formula; system; theory; remark; O K-edge absorption cross section at the 1st of 3 peaks [Mb]; X-ray absorption cross-section σ at the 2nd of 3 O K-edge peaks [Mb]; oxygen K-edge X-ray absorption cross section at peak 3 of 3 [Mb]
amorphous InGaZnO₄ cooled from the melt at 3 K/ps; O atom (neighbours Ga at 1.83 Å (which has 4 O), Ga at 1.85 Å (4 O), Zn at 1.97 Å (4 O)), defect-free quenched configuration #3, spectral broadening 1 eV, measured ZnO peak used as the energy calibration standard; r2SCAN with half a core hole; "not checked against measurements; a learned potential made the glass"; 1.40; 1.11; 0.49